Sc2PdZn5 (#11), Sc-site Y (Y_{Sc}) (10-fold site), substituted fraction x = 1/8 by HSE06 (remark: doubtful: it includes the strain energy of another functional's geometry) → substitutional energy 0.06 eV